Simulation summary

glassy InGaZnO₄, O atom (bonded to 1 Ga and 2 Zn; to 1 Ga and 3 Zn without the defect; 2.69 Å from the defect) at an O vacancy holding two H (charge +2; as one H on metal and a hydroxyl; the missing O was bonded to 1 In, 1 Ga and 1 Zn; nearest metals Ga at 1.8 Å, In at 2.4 Å, Zn at 2.5 Å, Zn at 3.0 Å and Ga at 3.6 Å)
functional: r2SCAN meta-GGA
remark: such values missed their lab check; a learned potential made the glass
oxygen-17 quadrupolar coupling C_Q: 3.95 MHz
asymmetry ηQ of the quadrupole coupling tensor: 0.29